Simulation summary

CeRhAl4Si2 (space group P4/mmm), (102) surface by r2SCAN meta-GGA => surface energy 1.09 J m-2
YbNi2 (space group Fd-3m) by r2SCAN meta-GGA => net spin moment 0.21 μB/atom
Co₃Ge₂Mn (space group P3̄m1) by r2SCAN meta-GGA => mass density 8.91 g/cc, decomposition energy ΔEd (compound minus competing phases) 30 meV per atom, crystal binding energy relative to isolated atoms 4.38 eV atom⁻¹, DOS at EF 0.28 per eV per atom
CNiY (space group P4₂/mmc), (001) face, no spin by r2SCAN meta-GGA => work function Φ 2.15 eV
AsInSe (space group C2/m) by HSE06 hybrid DFT => theoretical smallest direct gap 0.81 eV
K₃S₄Sb (space group I4̄3m) by r²SCAN+rVV10 => static relative permittivity 7.3
ordered MgTe₀.₇₅S₀.₂₅ (space group Pmm2), (101) face by r2SCAN meta-GGA => surface energy 0.53 J m-2
C₂K₂MgO₆ (space group R3̄m) by HSE06 hybrid DFT => theoretical E_gap 6.09 eV
GeNb₂ (space group I4/mcm) by r2SCAN meta-GGA => net spin moment 0.00 μB/atom
GdKS₄ (space group P4/nbm) by r2SCAN meta-GGA => largest site-resolved magnetic moment 6.99 μ_B, μ0M 0.00 T, energy of the lowest non-ferromagnetic order relative to the ferromagnetic state -4 meV per magnetic atom
GaGeLiO₄ (space group Imma), (121) face by r2SCAN meta-GGA => surface energy 1.31 J m-2
GeLi₂O₄Zn (space group Pmn2₁) by r²SCANh => atomic volume 10.6 Å^3/atom
GeSc₄Te₃ (space group Pm3̄m) by r2SCAN meta-GGA => shear modulus 43 GPa, Young's modulus 108 GPa
ordered Mg₀.₈Cd₀.₂S (space group R3m), (112̄0) face by r2SCAN meta-GGA => ionization potential 6.35 eV
kesterite Cu2ZnSiS4 (space group I-4) by r²SCAN+rVV10 => shear modulus 38 GPa, Young's modulus 101 GPa
PtAu3Ga2 (space group Cmc21) by r2SCAN meta-GGA => atomic volume 16.9 Å^3/atom